First-principles data

gas-phase reaction Ir(dmap)3 + H2O → Ir(OH)(dmap)2 + Hdmap, dmap: 1-dimethylamino-2-propoxo by ωB97M(2)//PBE0-D3(BJ) (remark: not checked against measurements) => enthalpy change of the reaction at 298 K 64.9 kJ mol⁻¹
pristine RuAl(110), C atom (bonded to H and 2 C) of intact adsorbed aniline, θ = 1.00 nm⁻² by RPBE ΔSCF on r2SCAN+rVV10 geometries (remark: its lab check passed, but had no case like this) => C 1s core-level binding energy relative to E_F (calibrated against one experimental peak) 284.31 eV
Al(acac)I* → AlI* + acac* on the Al/Co-terminated CoAl(110) surface, acac: acetylacetonate by harmonic transition-state theory on RPBE//rev-vdW-DF2 (remark: the saddle has no imaginary mode on a rigid slab; DFT didn't follow the whole path) => log10 of the backward rate constant in site⁻¹ s⁻¹ at 300 °C and unit coverages 8.9
amorphous In-Ga-Zn-O (In:Ga:Zn = 4:1:1), O atom (bonded to 4 In at 2.13 to 2.37 Å), non-defective cell, melt-quench realization 2 by HSE06 on r2SCAN geometries (remark: such values missed their lab check; a learned potential made the glass) => ¹⁷O QCC (C_Q) -2.72 MHz
MoSi2, step along [1-11] on the (110) surface, C11b structure, unreconstructed, one layer high, from the vicinal (2 1 -1) surface with terraces 5.9 Å wide, second lowest-energy edge termination in PBEsol at midway chemical potentials, whose least coordinated atom is Si with 5 neighbours, with 1 more Si atom per period than the crystal and its terraces would have by r2SCAN+rVV10 on rescaled PBEsol geometries (remark: such dipoles came out smaller than the few measured ones) => electric dipole moment of one repeat length of step (positive for work function change ΔΦ < 0) -0.728 D
Mo(110) with half a monolayer of O adsorbed at three-fold hollows in a (2×1) pattern, Cl atom (bonded to 3 Mo of the surface) of reacted SiHCl3 (split into Cl2HSi (on O) and Cl (on Mo)), θ = 0.89 nm⁻² by RPBE ΔSCF on r2SCAN+rVV10 geometries (remark: not checked against measurements; other products may be lower) => chemical shift of the chlorine 2p3/2 binding energy relative to chlorine bonded to silicon in SiHCl3 vapour, corrected by adding the work function of the adsorbate-free surface -2.48 eV
interstitial H in amorphous In-Ga-Zn oxide (In:Ga:Zn = 1:3:6), 154-atom sample no. 3, Fermi level at the conduction band minimum, against ½H2 by r²SCAN (remark: a learned potential made the glass; not checked against measurements) => E_f at the most stable site (q = +1) -0.92 eV, minimum formation energy across sites in the -1 charge state, excluding non-hydride configurations at -1 0.61 eV, most-stable-site formation energy (charge -1, OH plus two adjacent trapped electrons) 0.70 eV
a-In-Ga-O (cation ratio In:Ga = 3:1), O atom (bonded to 3 In and 1 Ga; 2.85 Å from the defect) at an O vacancy holding two H (charge 0; as two H on metals; the missing O was bonded to 1 In and 2 Ga; nearest metals Ga at 1.9 Å, Ga at 2.0 Å, In at 2.3 Å, In at 3.2 Å and Ga at 3.2 Å) by LAK on r2SCAN geometries (remark: such values missed their lab check; a learned potential made the glass) => ¹⁷O QCC (C_Q) -1.32 MHz
gas-phase reaction MoOF4 + SiH3OH → MoO(OSiH3)F3 + HF, second reactant: a molecular model of a lone silanol, in its smallest model; surface modeled: silica by r2SCAN-D4//ωB97X-D3(BJ) (remark: not checked against measurements) => ΔH‡(298 K) relative to separated reactants on the singlet surface 6.7 kJ mol⁻¹
N on O's site in amorphous In-Ga-Zn oxide (In:Ga:Zn = 1:1:2), at an O site originally bonded to Ga at 1.90 Å, Zn at 2.08 Å, In at 2.09 Å, Zn at 2.25 Å by HSE06 (relaxed in HSE06) (remark: a learned potential made the glass; not checked against measurements, and a related check on crystals missed; one site in one model) => effective two-electron correlation energy (U_eff) -0.09 eV
a free-standing (100) film of 6 cation layers cut from polar orthorhombic (Pca21) Hf0.5Zr0.5O2, polar axis c, Hf and Zr in alternate planes, 1×2 cell, bare, doped with 1 Sr for Hf and 1 O vacancy per 51 Å² cell, dopants in the middle layers by r2SCAN+rVV10 (remark: not checked against measurements; the k-mesh can miss a band edge) => ionisation energy (face with the higher vacuum level before doping) 7.24 eV, ionisation energy (face with the lower vacuum level before doping) 7.65 eV, electron affinity (face with the higher vacuum level before doping) 3.38 eV, electron affinity (face with the lower vacuum level before doping) 3.80 eV, theoretical band gap (counting any surface states) 3.85 eV
an adlayer of atomic Si on Si-terminated NiSi2(111), 1.15 nm² cell by rev-vdW-DF2 (remark: lies above a mixture of thinner and denser layers in rev-vdW-DF2) => work function at an adsorbate density of 5.2 nm⁻² 4.81 eV, layer-averaged Bader charge of the adsorbates at a surface density of 5.2 nm⁻² 0.08 e, work function at an adsorbate density of 10.4 nm⁻² 4.80 eV, layer-averaged Bader charge of the adsorbates at a surface density of 10.4 nm⁻² 0.06 e, work function at an adsorbate density of 13.0 nm⁻² 4.69 eV, layer-averaged Bader charge of the adsorbates at a surface density of 13.0 nm⁻² 0.05 e
clean (0001) surface of ruthenium, reaction [C4H10O3P]H* + Ru(EtCp)(dmpd) → [C4H10O3P]Ru(EtCp)* + Hdmpd (Ru(EtCp)(dmpd) = (2,4-dimethylpentadienyl)(ethylcyclopentadienyl)ruthenium) at a full inhibitor layer of butylphosphonic acid (bound by BuPO3H2 → PC4H10O3* + ½ H2; 5.7 per nm²), less one molecule per cell,, A = 1.57 nm², P = 10 Pa by transition-state theory on optB88-vdW//r2SCAN+rVV10 (remark: not checked against measurements; from a constrained structure, not a true saddle; the final products' energy is unknown; the reference layer relaxed to a lower form; with estimated vibrations) => log10(r_net / s⁻¹) per site at 150 °C, competing reactions neglected -40.1, log10(r_net / s⁻¹) per site at 250 °C, competing reactions neglected -32.7, log10(r_net / s⁻¹) per site at 350 °C, competing reactions neglected -27.6
rutile NbO2, crystal structure from r2SCAN by PBEsol (remark: the lattice has imaginary phonons at 295 K in one or more functionals) => ρλ along the a axis at constant λ 17.6 ×10⁻¹⁶ Ω m², ρλ along the c axis at constant λ 6.05 ×10⁻¹⁶ Ω m², constant-mean-free-path ρλ (harmonic mean over the three principal axes) 10.8 ×10⁻¹⁶ Ω m²
gaseous In(NH2)3 by PBE0-D3(BJ) => magnitude of the dipole moment 2.71 D, HOMO level -6.85 eV, theoretical E_gap (HOMO-LUMO) 5.72 eV, ZPE 196.4 kJ mol⁻¹, standard absolute molar entropy, 298 K 353 J/(mol K), harmonic wavenumber of the most intense infrared absorption 433 cm-1
H-covered Si(001)-2×1, neutral Te atom on Si's site, 2.36 nm² cell by rev-vdW-DF2//r2SCAN+rVV10 (remark: r2SCAN+rVV10 missed its lab check; includes a rearrangement of the surface) => E_seg, 9th → 3rd layer, under a dimer row (negative if favorable) -0.29 eV
AlN(10-10) with Al-NH2 and N-H surface groups, one on each top Al and N atom, reaction N-H* + TiCl4 → N-TiCl3* + HCl (first ligand exchange), lateral cell area of 0.93 nm² by r2SCAN+rVV10 (remark: not checked against measurements) => ΔE_ads before reaction (negative if bound) -1.65 eV
gas-phase dissociation InMe(nBu) → InMe + nBu by ωB97M-V//ωB97X-D3(BJ) (remark: not checked against measurements) => BDE at 0 K 0.94 eV
polar orthorhombic (Pca21) Hf0.5Zr0.5O2 with Ti on 18.8% of the cation sites, stress-free, one quasi-random Hf13Zr13Ti6O64 cell, lowest unconstrained path found for polarization reversal in 32 formula units by HSE06 on r2SCAN+rVV10 geometries => theoretical band gap (at the transition state) 4.67 eV
wz-Al0.75Sc0.25N with a cation-site Gd concentration of 8.33%, 0 GPa, Al32Sc12Gd4N48 quasirandom supercell, single configuration by LDA (remark: the same calculation in HSE06 missed its lab check; 4f levels left out) => theoretical band gap (counting any defect levels) 3.04 eV
gas-phase dissociative ionization e⁻ + PhOMe → Ph⁺ + OCH3 + 2 e⁻, parent molecule: anisole by ωB97M-V//ωB97X-D3(BJ) => 0 K thermochemical limit for the reaction 12.38 eV
the reaction Cu(cyclo[CH2CH2CHCHCH2CHCHCH])* → Cu* + cyclo[CH2CH2CHCHCH2CHCHCH]* on Al-terminated θ-CuAl2(001) by harmonic transition-state theory on rev-vdW-DF2 (remark: this method missed its lab check on barriers; the saddle has no imaginary mode on a rigid slab; the surface itself rearranges) => 200 °C forward rate constant, log10(k/s⁻¹) 7.4, 300 °C forward rate constant, log10(k/s⁻¹) 8.4, 400 °C forward rate constant, log10(k/s⁻¹) 9.0
Ni-substituted m-phase HfO2 (P21/c) with a Ni cation fraction of 3.12% and a compensating O-vacancy fraction of 1.56%, 0 GPa, Hf31NiO63 quasirandom supercell, single configuration by r2SCAN+rVV10 (remark: not checked against measurements) => short lattice constant of the pseudocubic cell 5.093 Å, intermediate pseudocubic lattice constant 5.170 Å, longest cell edge in the pseudocubic setting 5.266 Å
the gas-phase ion-pair formation e⁻ + MoCl3I → MoCl3⁺ + I⁻ + e⁻ by ωB97M-V//ωB97X-D3(BJ) (remark: not checked against measurements) => 0 K thermochemical limit for the reaction 8.10 eV